First-principles data

Q: What does r2SCAN give for La2PbS4 (Fd-3m)?
A: The formation enthalpy is -1.90 eV per atom.

Task: estimate the r2SCAN+DMFT at 600 K with a fixed double counting, paramagnetic result for LiMgPdSn-type CoFeMnSi (double counting: fixed, kelvin: 600).
Answer: band gap of the paramagnetic state from DMFT 0.0 eV, largest long-time local moment (z component, paramagnetic DMFT) 2.97 μ_B and largest single-axis instantaneous local moment from dynamical mean-field theory 3.24 μ_B